Calculated properties

Al6TeO12 in R-3, (11-23) surface
functional: r²SCAN
surface energy: 1.68 J m⁻²

TaSiAs in P4/nmm, (001) facet
functional: r²SCAN
surface energy: 0.93 J m⁻²

CuNiO3 in R-3, (01-12) facet
functional: r²SCAN
surface energy: 1.02 J m⁻²

Sr3Nb5O15 in P4/mbm, (001) facet
functional: r²SCAN
surface energy: 1.13 J m⁻²

ZrGeSiO6 in P312, (0001) facet
functional: r²SCAN
surface energy: 1.68 J m⁻²

Ni3CdZn4 in I-42m, (312) facet, without spin polarization
functional: r²SCAN+rVV10
remark: perhaps lowered by a distortion
surface energy: 0.32 J m⁻²

LiMnP in P-62m, (10-12) surface
functional: r²SCAN
surface energy: 0.91 J m⁻²

La2Be2GeSi in P-6m2, (10-13) facet
functional: r²SCAN
surface energy: 1.35 J m⁻²